First-principles data

Compound; Symmetry; System; Method; HSE06 ionization potential of the most stable surface [eV]; EA (HSE06) [eV]
tetragonal bismuth oxyiodide; -; (0 0 1) surface; HSE06, with the vacuum from r2SCAN+rVV10; 6.85; 4.42
defect chalcopyrite mercury indium selenide; -; (1 0 0) surface; HSE06, with the vacuum from r2SCAN+rVV10; 6.58; 5.11
monoclinic Al1 Ga1 S3; C2/m, No. 12; (2 0 -1) surface; HSE06, with the vacuum from r2SCAN+rVV10; 7.18; 4.54
triclinic I4 In1 Li1 O12; P-1, No. 2; (0 0 1) surface; HSE06, with the vacuum from r2SCAN+rVV10; 7.73; 2.93
TlOCl; R-3m; (0001) surface; HSE06, with the vacuum from r2SCAN+rVV10; 8.86; 6.95
monoclinic Al1 S2 Tl1; C2/m, No. 12; (0 1 0) surface; HSE06, with the vacuum from r2SCAN; 5.31; 2.37
tetragonal AsOCl (arsenic oxychloride); P4/nmm, No. 129; (0 0 1) surface; HSE06, with the vacuum from r2SCAN+rVV10; 8.33; 5.69
cubic Tl3TaSe4 (thallium tantalum selenide); I-43m, No. 217; (1 1 0) surface; HSE06, with the vacuum from r2SCAN+rVV10; 5.58; 2.81
tetragonal Bi2 Ca2 O1 Ra2; I4/mmm, No. 139; (0 0 1) surface; HSE06, with the vacuum from r2SCAN+rVV10; 2.72; 1.80